Calculated properties

| crystal | space group | method | result |
|---|---|---|---|
| ZrMoC2 | #166 | DFT-PBE | crystal density 7.626 g/cm^3; avg. NN distance r_NN 2.235 angstrom; lattice parameter a 3.189 angstrom; cell length c 15.67 angstrom; ⟨d_NN⟩ (Zr site, 6-fold coordination) 2.303 angstrom |
| ordered Ga0.5Al0.5N | #26 | DFT-PBE | volume per atom 11.2 Å3/atom |